Simulation summary

## Mo9 Nb2 Ta1 (space group #71)
DFT (LDA) results
remark: doubtful: it includes the strain energy of another functional's geometry
alloy formation enthalpy from the Fm-3m parent compounds NbMo3 and TaMo3: -0.283 meV/atom